BaMg2GaGe in I4mm / DFT-r2SCAN / electrons per atom (filled shells, Ge 4s): 1.6 / band centre from the Fermi level (filled shells, Ge 4s): -8.32 eV / electrons per atom (filled shells, Ge 4p): 4.0 / band centre from the Fermi level (filled shells, Ge 4p): -2.08 eV
Nb2PtSi2 in C2/m / DFT-r2SCAN / electrons per atom (filled shells, Nb 4d): 4.4 / band centre from the Fermi level (filled shells, Nb 4d): -2.76 eV / electrons per atom (filled shells, Pt 5d): 8.9 / band centre from the Fermi level (filled shells, Pt 5d): -4.95 eV / electrons per atom (filled shells, Si 3p): 2.9 / band centre from the Fermi level (filled shells, Si 3p): -4.61 eV
Ca2SnIrO6 in P21/c / DFT-r2SCAN / electrons per atom (filled shells, O 2p): 5.1 / band centre from the valence band top (filled shells, O 2p): -3.78 eV
Cs2Pu2F7 in Cmmm / r²SCAN+U / electrons per atom (filled shells, F 2p): 5.6 / band centre from the Fermi level (filled shells, F 2p): -7.37 eV
Zr3Ti3Au2 in Pmm2 / DFT-r2SCAN / electrons per atom (filled shells, Zr 4d): 3.3 / band centre from the Fermi level (filled shells, Zr 4d): -1.56 eV / electrons per atom (filled shells, Ti 3d): 2.9 / band centre from the Fermi level (filled shells, Ti 3d): -1.04 eV / electrons per atom (filled shells, Au 5d): 9.4 / band centre from the Fermi level (filled shells, Au 5d): -5.29 eV
(H6IO6)(HSO4) in P-1 / r²SCAN+rVV10 / electrons per atom (filled shells, H 1s): 0.3 / band centre from the valence band top (filled shells, H 1s): -6.77 eV / electrons per atom (filled shells, S 3p): 1.3 / band centre from the valence band top (filled shells, S 3p): -6.09 eV / electrons per atom (filled shells, I 5p): 1.6 / band centre from the valence band top (filled shells, I 5p): -7.02 eV
TlCaGeCl5 in C2/c / r²SCAN+rVV10 / electrons per atom (filled shells, Cl 3p): 5.5 / band centre from the valence band top (filled shells, Cl 3p): -2.36 eV
CaLa2Rh4As3 in P-4m2 / DFT-r2SCAN / electrons per atom (filled shells, As 4s): 1.5 / band centre from the Fermi level (filled shells, As 4s): -11.68 eV / electrons per atom (filled shells, As 4p): 3.7 / band centre from the Fermi level (filled shells, As 4p): -3.91 eV
CsNaGa2H8 in R-3 / DFT-r2SCAN / electrons per atom (filled shells, H 1s): 1.2 / band centre from the valence band top (filled shells, H 1s): -1.31 eV
Rb2CaYbBi2 in P-4m2 / r²SCAN+rVV10 / electrons per atom (filled shells, Rb 4p): 6.0 / band centre from the valence band top (filled shells, Rb 4p): -13.16 eV / electrons per atom (filled shells, Yb 5d): 1.5 / electrons per atom (filled shells, Yb 4f): 13.9 / band centre from the valence band top (filled shells, Yb 4f): -0.03 eV / electrons per atom (filled shells, Bi 6s): 1.7
Hf2TiNi2 in Immm / DFT-r2SCAN / electrons per atom (filled shells, Hf 5d): 3.1 / band centre from the Fermi level (filled shells, Hf 5d): -2.03 eV / electrons per atom (filled shells, Ti 3d): 3.0 / band centre from the Fermi level (filled shells, Ti 3d): -1.84 eV / electrons per atom (filled shells, Ni 3d): 8.8 / band centre from the Fermi level (filled shells, Ni 3d): -2.66 eV
hexagonal perovskite barium nickel trioxide / r²SCAN+U / electrons per atom (filled shells, Ba 5p): 5.9 / band centre from the valence band top (filled shells, Ba 5p): -10.51 eV / electrons per atom (filled shells, Ni 3d): 8.0 / band centre from the valence band top (filled shells, Ni 3d): -3.62 eV / electrons per atom (filled shells, O 2p): 5.0 / band centre from the valence band top (filled shells, O 2p): -2.20 eV
Ag2PbThBr8 in P-1 / r²SCAN+rVV10 / electrons per atom (filled shells, Th 5f): 0.6 / band centre from the valence band top (filled shells, Th 5f): -1.93 eV / electrons per atom (filled shells, Br 4p): 5.3 / band centre from the valence band top (filled shells, Br 4p): -2.40 eV
Pd9Au2In in P4/mmm / DFT-r2SCAN / electrons per atom (filled shells, Pd 4d): 9.3 / band centre from the Fermi level (filled shells, Pd 4d): -2.34 eV / electrons per atom (filled shells, Au 5d): 9.7 / band centre from the Fermi level (filled shells, Au 5d): -4.02 eV / electrons per atom (filled shells, In 5s): 1.1 / band centre from the Fermi level (filled shells, In 5s): -6.31 eV
Na2TcH9 in P-62m / DFT-r2SCAN / electrons per atom (filled shells, Tc 4d): 6.2 / band centre from the valence band top (filled shells, Tc 4d): -1.72 eV / electrons per atom (filled shells, H 1s): 1.2 / band centre from the valence band top (filled shells, H 1s): -1.74 eV
Sr4IrO6 in R-3c / DFT-r2SCAN / electrons per atom (filled shells, Ir 5d): 6.8 / band centre from the valence band top (filled shells, Ir 5d): -3.56 eV / electrons per atom (filled shells, O 2p): 5.2 / band centre from the valence band top (filled shells, O 2p): -3.30 eV
Sr3YTi2O9 in P-3m1 / DFT-r2SCAN / electrons per atom (filled shells, Y 4d): 1.3 / band centre from the Fermi level (filled shells, Y 4d): -2.61 eV / electrons per atom (filled shells, Ti 3d): 2.0 / band centre from the Fermi level (filled shells, Ti 3d): -3.00 eV / electrons per atom (filled shells, O 2p): 5.0 / band centre from the Fermi level (filled shells, O 2p): -1.91 eV
YIrSi in P21/c / DFT-r2SCAN / electrons per atom (filled shells, Y 4d): 2.1 / band centre from the Fermi level (filled shells, Y 4d): -2.85 eV / electrons per atom (filled shells, Ir 5d): 8.1 / band centre from the Fermi level (filled shells, Ir 5d): -3.25 eV / electrons per atom (filled shells, Si 3p): 2.9 / band centre from the Fermi level (filled shells, Si 3p): -3.89 eV
MnPd15Sb4 in P4/mmm / DFT-r2SCAN / electrons per atom (filled shells, Sb 5p): 3.0 / band centre from the Fermi level (filled shells, Sb 5p): -5.07 eV
Sc6Fe2In in Immm / DFT-r2SCAN / electrons per atom (filled shells, In 5p): 3.0 / band centre from the Fermi level (filled shells, In 5p): -1.88 eV
Mg6PtBi2 in P-62m / DFT-r2SCAN / electrons per atom (filled shells, Pt 5d): 9.5 / band centre from the Fermi level (filled shells, Pt 5d): -3.32 eV / electrons per atom (filled shells, Bi 6s): 1.9 / band centre from the Fermi level (filled shells, Bi 6s): -11.07 eV / electrons per atom (filled shells, Bi 6p): 4.7 / band centre from the Fermi level (filled shells, Bi 6p): -2.57 eV
V3Sb4 in C2/m / DFT-r2SCAN / electrons per atom (filled shells, V 3d): 4.0 / band centre from the Fermi level (filled shells, V 3d): -1.81 eV / electrons per atom (filled shells, Sb 5s): 1.7 / band centre from the Fermi level (filled shells, Sb 5s): -9.93 eV / electrons per atom (filled shells, Sb 5p): 3.5 / band centre from the Fermi level (filled shells, Sb 5p): -3.55 eV
Mo8Mn in I4/mmm / DFT-r2SCAN / electrons per atom (filled shells, Mo 4d): 5.2 / band centre from the Fermi level (filled shells, Mo 4d): -2.71 eV / electrons per atom (filled shells, Mn 3d): 5.6 / band centre from the Fermi level (filled shells, Mn 3d): -2.54 eV
Y2ZnInAl in P21/m / DFT-r2SCAN / electrons per atom (filled shells, In 5p): 2.5 / band centre from the Fermi level (filled shells, In 5p): -2.36 eV / electrons per atom (filled shells, Al 3p): 2.4 / band centre from the Fermi level (filled shells, Al 3p): -2.82 eV
Pt5ZnTe in P4/mmm / DFT-r2SCAN / electrons per atom (filled shells, Pt 5d): 9.1 / band centre from the Fermi level (filled shells, Pt 5d): -3.48 eV / electrons per atom (filled shells, Zn 3d): 10 / band centre from the Fermi level (filled shells, Zn 3d): -7.33 eV / electrons per atom (filled shells, Te 5s): 1.7 / band centre from the Fermi level (filled shells, Te 5s): -13.42 eV
HfCu4In in F-43m / DFT-r2SCAN / electrons per atom (filled shells, Hf 5d): 3.2 / band centre from the Fermi level (filled shells, Hf 5d): -3.25 eV / electrons per atom (filled shells, Cu 3d): 9.7 / band centre from the Fermi level (filled shells, Cu 3d): -3.88 eV / electrons per atom (filled shells, In 5s): 1.2 / band centre from the Fermi level (filled shells, In 5s): -7.26 eV
TiTaTe4 in P-3m1 / r²SCAN+rVV10 / electrons per atom (filled shells, Te 5p): 4.3 / band centre from the Fermi level (filled shells, Te 5p): -3.15 eV
Cs2Cu3ZrF12 in P21/m / r²SCAN+U / electrons per atom (filled shells, Cs 5p): 6.0 / band centre from the valence band top (filled shells, Cs 5p): -5.53 eV / electrons per atom (filled shells, Cu 3d): 9.1 / band centre from the valence band top (filled shells, Cu 3d): -2.73 eV / electrons per atom (filled shells, Zr 4d): 1.5 / band centre from the valence band top (filled shells, Zr 4d): -3.98 eV
SrIn2UBr8 in P-1 / r²SCAN+U / electrons per atom (filled shells, In 5s): 1.9 / band centre from the valence band top (filled shells, In 5s): -2.12 eV / electrons per atom (filled shells, In 5p): 0.8 / electrons per atom (filled shells, U 6d): 2.2 / electrons per atom (filled shells, U 5f): 2.8 / band centre from the valence band top (filled shells, U 5f): -1.16 eV
Pt12Ga3Sn in P4/mmm / DFT-r2SCAN / electrons per atom (filled shells, Sn 5s): 1.5 / band centre from the Fermi level (filled shells, Sn 5s): -7.86 eV / electrons per atom (filled shells, Sn 5p): 2.5 / band centre from the Fermi level (filled shells, Sn 5p): -5.28 eV
LaMg2Au4Al in R-3m / DFT-r2SCAN / electrons per atom (filled shells, Al 3p): 2.8 / band centre from the Fermi level (filled shells, Al 3p): -4.16 eV
Rb3LiPa2S6 in C2/m / r²SCAN+rVV10 / electrons per atom (filled shells, Rb 4p): 6.0 / band centre from the valence band top (filled shells, Rb 4p): -12.15 eV / electrons per atom (filled shells, Pa 6d): 2.4 / electrons per atom (filled shells, Pa 5f): 1.8 / band centre from the valence band top (filled shells, Pa 5f): -1.24 eV / electrons per atom (filled shells, S 3p): 4.8